Calculations on a free-standing 2D crystal of ReMoO6 (with the lattice vectors of WMoO6) with DFT-LDA (remark: doubtful) yield a work function of 6.41 eV.